PBEsol gives Ca-site Ba in orthorhombic CaH2 (sublattice concentration 1/8) a substitution energy of 0.76 eV.

PBEsol predicts that Al-site Cd in tetragonal IrCuAl4 (I422, no. 97) (sublattice concentration 1/16) has a substitution energy of 0.92 eV.

PET-MAD-S 1.6 (machine-learned potential) gives Si-site Ge in tetragonal LaRuSi (P4/nmm, no. 129) (sublattice concentration 1/8) a substitution energy of 0.25 eV.

r²SCAN gives Ni-site Cu in cubic NiSi2 (Fm-3m, no. 225) (sublattice concentration 1/8) a substitution energy of 2.00 eV.